Simulation summary

Task: estimate the rVV10 result for Sc6InN7 [Immm] (remark: doubtful: it includes the strain energy of another functional's geometry).
Answer: ΔH_f -1.68 eV atom⁻¹

Q: What does MACE-MPA-0 (machine-learned potential) give for Sr4Ir4AlSnSi2 [I4mm]?
A: The ΔH_f is -0.61 eV atom⁻¹.

Q: What does r²SCAN give for Y2NBi [P4/nmm]?
A: The ΔH_f is -1.52 eV atom⁻¹.

Q: What does GGA-PBEsol give for Cd4STe3 [P3m1]?
A: The ΔH_f is -0.41 eV atom⁻¹.

Q: What does PET-OMat-S (machine-learned potential) give for ordered HgSe0.5S0.5 [Cmmm]?
A: The ΔH_f is -0.14 eV atom⁻¹.

Task: estimate the LDA result for Cs2Li2Cd2Se3S [C2] (remark: doubtful: it includes the strain energy of another functional's geometry).
Answer: ΔH_f -1.17 eV atom⁻¹

Q: What does r2SCAN+rVV10 give for ZnSnO3 [C2/m]?
A: The ΔH_f is -1.75 eV atom⁻¹.

Task: estimate the MACE-MPA-0 (machine-learned potential) result for HfIrCuAl [F-43m].
Answer: ΔH_f -0.66 eV atom⁻¹

Task: estimate the PET-MAD-S 1.6 (machine-learned potential) result for ordered MoGe0.2Si0.8 [P4/mmm].
Answer: ΔH_f -0.08 eV atom⁻¹

Q: What does r²SCAN give for Mg2HfO4 [Pbam]?
A: The ΔH_f is -3.23 eV atom⁻¹.

Q: What does r²SCAN give for NbMn4Cd [F-43m]?
A: The ΔH_f is 0.13 eV atom⁻¹.

Q: What does PET-OMat-S (machine-learned potential) give for Ni2AuGa [Cmmm]?
A: The ΔH_f is -0.17 eV atom⁻¹.